Crystal  System  Method  Remark  Forward barrier [eV]  Reverse barrier [eV]  Reaction energy (final less initial state) [eV]
Si dangling bond with two C back-bonds and one N back-bond near the nitridated SiO₂/4H-SiC(112̄0) interface  0.6 Å into the 4H-SiC from interface 1, total charge 0, reaction: Si-H + H′2 → Si-H′ + HH′  r²SCAN  one path at one site in one model; an end point may not be fully relaxed; the same calculation in HSE06 missed its lab check  2.09  1.77  0.33